DFT results

HgBrF5 (space group C2/c) | r²SCAN+rVV10 | electron effective mass at 11° from the c axis: 0.57 m_e | CB effective mass me* at 11° from the a* direction: 2.5 m_e | b-axis electron effective mass: 5.9 m_e
NbNi4B2 (space group Cmmm) | r²SCAN | absorptive part of the interband relative permittivity at 0.5 eV: 107 | absorptive part of the interband relative permittivity at 0.75 eV: 63 | absorptive part of the interband relative permittivity at 1 eV: 43 | absorptive part of the interband relative permittivity at 1.25 eV: 31 | absorptive part of the interband relative permittivity at 1.5 eV: 27 | absorptive part of the interband relative permittivity at 2 eV: 24
NbMnGe (space group Pnma) | r²SCAN | G-modulus: 94.1 GPa | Young's modulus E: 231 GPa | Poisson coefficient: 0.23 | density: 8.10 g cm⁻³ | bulk modulus: 140 GPa | universal anisotropy index A^U: 0.61
ScMn10Si2 (space group Cmcm) | r²SCAN | Sc 3d orbital occupancy per atom: 1.9 | mean energy of the filled scandium 3d states measured from the Fermi level: -2.00 eV | Mn 3d orbital occupancy per atom: 5.7 | mean energy of the filled manganese 3d states measured from the Fermi level: -2.87 eV | Si 3p orbital occupancy per atom: 3.5 | mean energy of the filled silicon 3p states measured from the Fermi level: -4.09 eV
ordered Ta2W0.5Mo0.5 (space group P4/mmm) | r²SCAN | average atomic basin volume of tantalum from Bader analysis: 16.5 Å^3 | average atomic basin volume of tungsten from Bader analysis: 19.2 Å^3 | average atomic basin volume of molybdenum from Bader analysis: 17.9 Å^3
CaTi3(BO3)4 (space group C2) | r²SCAN+U | average atomic basin volume of calcium from Bader analysis: 12.1 Å^3 | average atomic basin volume of titanium from Bader analysis: 7.8 Å^3 | average atomic basin volume of boron from Bader analysis: 1.5 Å^3 | average atomic basin volume of oxygen from Bader analysis: 13.7 Å^3
ZnGaPS (space group R3m) | HSE | calculated minimum direct band gap: 2.85 eV | calculated Eg^SOC: 2.75 eV
RbBiCo2Cl8 (space group R-3) | r²SCAN+U+rVV10 shifted to the HSE06 gap | RI (long-wavelength limit): 1.87 | ε∞: 3.51 | index of refraction at 589 nm: 1.93 | birefringence in the long-wavelength limit: 0.021 | optical birefringence at 589 nm: 0.026 | Abbe number: 23